Computed values

At the LDA level, ordered In₀.₂Ga₀.₂Al₀.₆Sb [Imm2] shows a CBM effective mass of 0.06 m₀.
At the WC level, La₂NbAsO₈ [I4̄m2] shows a CBM effective mass of 0.88 m₀.
According to PBEsol, ordered Cd₀.₇₅Zn₀.₂₅S₀.₇₅Se₀.₂₅ [R3m] has a CBM effective mass of 0.11 m₀.
At the SG4 level, potassium indium iodide (KIn₄I₅) [I4/m] shows a CBM effective mass of 0.35 m₀.
According to r2SCAN, Al₆PAs₄Sb [Pmm2] has a CBM effective mass of 0.34 m₀.
According to r2SCAN, ordered BeZnTe₁.₅S₀.₅ [Pm] has a CBM effective mass of 0.33 m₀.
At the HSE06+D3(BJ) level, AsSeCl [P2₁/m] shows a CBM effective mass of 0.49 m₀.
At the PBEsol level, ordered K₀.₅Li₀.₅O [P6₃/mmc] shows a CBM effective mass of 0.54 m₀.